Calculated properties

crystal, symmetry, system, theory, result
B2 AuZn, Pm-3m, +3% shear strain between [001] and [110], PBE, lowest q = 0 optical phonon frequency ν_opt (minus sign if imaginary) 115.5 cm^-1
Ga2AlP3, P3m1, -, PET-OMat-S (machine-learned potential), lowest q = 0 optical phonon frequency ν_opt (minus sign if imaginary) 73.33 cm^-1
4H hexagonal Ag, -, uniaxial [1-100] strain of +0.75%, MACE-MPA-0 (machine-learned potential), lowest q = 0 optical phonon frequency ν_opt (minus sign if imaginary) 45.34 cm^-1
Zn2SSe, P-4m2, uniaxial [100] strain of -1.5%, Stillinger-Weber (force field), lowest q = 0 optical phonon frequency ν_opt (minus sign if imaginary) 137.5 cm^-1
InBNP, P3m1, -, r²SCAN+D3(BJ)-ATM, lowest q = 0 optical phonon frequency ν_opt (minus sign if imaginary) 135.0 cm^-1
zircon-type LuVO4, I41/amd, uniaxial [001] strain of +4.5%, PET-OMat-S (machine-learned potential), lowest q = 0 optical phonon frequency ν_opt (minus sign if imaginary) 76.00 cm^-1
AuAl5S8, F-43m, -, AM05, lowest q = 0 optical phonon frequency ν_opt (minus sign if imaginary) 68.86 cm^-1
In5P3As2, I-4m2, -, PBEsol, lowest q = 0 optical phonon frequency ν_opt (minus sign if imaginary) 44.08 cm^-1
B2AsN, P-4m2, -, r²SCAN, lowest q = 0 optical phonon frequency ν_opt (minus sign if imaginary) 327.2 cm^-1
CrSi2, P6422, -, PBE, lowest q = 0 optical phonon frequency ν_opt (minus sign if imaginary) 202.4 cm^-1
GeZrSi2O8, I-4m2, -, MACE-MPA-0 (machine-learned potential), lowest q = 0 optical phonon frequency ν_opt (minus sign if imaginary) -124.6 cm^-1
BaLaGaO4, I4mm, "+3% uniaxial strain along [001], other dimensions held", PBE, lowest q = 0 optical phonon frequency ν_opt (minus sign if imaginary) 71.99 cm^-1; ε∞ (isotropic average) 4.747; orientationally averaged refractive index in the long-wavelength limit 2.179; Δn (ne − no) 0.089